DFT results

[DFT (PBEsol)] Al3BN2P2 (P3m1), (11-20) surface, 6.6 Å film: computed band-gap energy = 1.56 eV
[DFT (PBEsol)] trigonal Cd3Zn5S4Te4 (No. 156), bismuth on the tellurium site (BiTe) (site 4 of 4), 1 in 12 (remark: doubtful: the moment doesn't fit the electron count, so bands are partly filled on this k-mesh): computed gap between the highest occupied and lowest unoccupied levels = 0.000 eV
[MACE-MPA-0 (machine-learned potential)] tetragonal Nb2Au(100) slab (No. 129), 5.0 Å film: specific surface energy = 1.92 J m-2
[SevenNet-l3i5 (machine-learned potential)] trigonal InAl5Sb6 (No. 156), germanium on the indium site (GeIn), 1 in 4: energy of substitution = 0.60 eV
[hybrid DFT (HSE06)] tetragonal CoAuSn4(101) slab (No. 123), 11.1 Å film: computed band-gap energy = 0.00 eV
[r²SCAN+D3(BJ)] Ta2MoVS8 (Pmm2), Cl substituting for S (next to 2 Ta and 1 V), 6.25% Cl: lattice constant a = 3.254 Å, lattice parameter b = 12.23 Å, c-axis lattice parameter = 5.647 Å, average bond length at the dopant site (3 nearest neighbors) = 2.532 Å, per-atom volume change ΔV/V_0 = 0.137 %
[hybrid DFT (HSE06)] rock-salt KBr (No. 225), sodium on the potassium site (NaK), 1 in 16: energy of substitution = 0.52 eV
[r²SCAN+D3(BJ)] trigonal In2Ga2P3As(11-20) slab (No. 156), 4.0 Å film: specific surface energy = 0.62 J m-2
[mBEEF] Mg2Hg2Se3S (Pm) (remark: doubtful): reciprocal of the direction-averaged inverse hole effective mass = 0.620 m_e
[DFT (LDA)] CuSbTe (Pnma), (100) surface, 12.8 Å film (remark: doubtful: it includes the strain energy of another functional's geometry): specific surface energy = 0.45 J m-2
[PET-MAD-S 1.6 (machine-learned potential)] monoclinic Cu4Au4In (No. 8) (remark: doubtful: the cell and its end members may not have kept one structure): ΔH_mix relative to Au8In (C2/m) and Cu8In (C2/m) = -14.48 meV per atom
[DFT (PBEsol)] orthorhombic IrNi3Ge2 (No. 26), aluminum on the germanium site (AlGe) (next to 4 Ir and 5 Ni), 1 in 8: energy of substitution = -0.69 eV